{"formula": "CsCo2S2", "sg": "I4/mmm", "xc": "HSE06", "calculated band gap [eV]": 0.00}